DFT results

BNB adsorbed on Ru(10-15)
functional: rev-vdW-DF2
smallest bond length between B of the adsorbate and Ru of the surface: 2.22 Å
smallest bond length between N of the adsorbate and Ru of the surface: 2.16 Å
d(B–N) in the adsorbate: 1.44 Å